Simulation summary

According to the Bethe-Salpeter equation (on r2SCAN's bands, from G0W0's gap), S3O8 (Cm) (gap: G0W0) has a computed optical gap (first bright exciton, based on the G₀W₀ band gap) of 5.54 eV.